DFT results

* AlTa3C2 [P6_3/mmc, #194], +1.5% uniaxial deformation along [0001], cell otherwise fixed: r2SCAN+SOC calculated band-gap energy 0.00 eV
* ZrLuGe4 [Pm, #6]: HSE06 calculated band-gap energy 0.00 eV
* CdCa2I6 [P-31m, #162]: r2SCAN+D4 calculated band-gap energy 2.94 eV
* IrHfLiGe [F-43m, #216], under +3% shear between [001] and [110]: PBEsol calculated band-gap energy 1.03 eV
* InCs2Cl5 [I4mm, #107]: DD-r2SCANH calculated band-gap energy 7.12 eV
* Cs2Pb2I5Br [Amm2]: HSE06 calculated band-gap energy 2.11 eV
* AuScGe [P6_3mc, #186], -1% uniaxial deformation along [11-20]: HSE06 calculated band-gap energy 0.00 eV
* Zr2NbTe2 [I4/mmm]: r2SCAN+D3(BJ) calculated band-gap energy 0.00 eV
* MoBa3O6 [C2/m, #12], +1% (010) biaxial strain: HSE06 calculated band-gap energy 3.30 eV
* Zn3BeS4 [P-43m, #215], +1.6% uniaxial deformation along [001], cell otherwise fixed: HSEsol calculated band-gap energy 3.78 eV
* PtGe4S2Se3 [R3m, #160]: HSE06 calculated band-gap energy 0.00 eV
* BiInO3 [Pna21], +0.5% biaxial strain in the (010) plane: r2SCAN0 calculated band-gap energy 5.26 eV
* Ca4Zn2SbAsBi2 [Cm, #8]: HSE06 calculated band-gap energy 0.74 eV
* In4NSbPAs [Cm, #8]: SOGGA calculated band-gap energy 0.00 eV
* CuLuO2 [P6_3/mmc, #194], under biaxial strain of -1.5% in the (10-10) plane, other dimensions fixed: PBEsol calculated band-gap energy 2.58 eV
* Co2PdPt5 [I4/mmm], +2.4% uniaxial strain along [001]: WC calculated band-gap energy 0.00 eV
* Sn2PbCd3S6 [Pm, #6]: HSE06 calculated band-gap energy 0.88 eV
* Pt2RhTa3 [P4/mmm, #123]: PBEsol calculated band-gap energy 0.00 eV
* Zr3S2Se4 [P-3m1, #164], +2% (0001) biaxial strain: HSE06+D3(BJ) calculated band-gap energy 0.89 eV
* Ga4InP4Sb [R3m, #160]: SG4 calculated band-gap energy 0.00 eV
* Ca2SrTe3 [Immm, #71]: evGW0@r2SCAN calculated band-gap energy 3.11 eV
* La2Sc2Sn2N [I4/mmm]: LDA (VWN) calculated band-gap energy 0.00 eV
* Li2KPS4 [I-42m, #121]: HSE06 calculated band-gap energy 3.59 eV
* Al3SiCN3 [Pm, #6]: HSE06 calculated band-gap energy 4.79 eV
* NiYB2 [Amm2, #38], +0.75% uniaxial deformation along [100]: HSE06 calculated band-gap energy 0.00 eV
* V2TiZrN4 [Pmmm, #47]: HSE06 calculated band-gap energy 0.00 eV
* ZrVGa [I4/mmm]: HSE06 calculated band-gap energy 0.00 eV
* Cd4PbS3Se2 [C2/m, #12]: HISS+SOC calculated band-gap energy 1.21 eV
* ordered Ba0.5Sr0.5O2 [Cmmm, #65], under biaxial strain of +1% in the (100) plane, other dimensions fixed: HSE06 calculated band-gap energy 4.23 eV
* ZrScN2 [C2/m, #12]: HSE06 calculated band-gap energy 0.00 eV
* Pb5SnSe6 [P-3m1]: HSE06 calculated band-gap energy 0.57 eV
* NiS6F2 [C2/m, #12]: DD-r2SCANH+SOC calculated band-gap energy 2.98 eV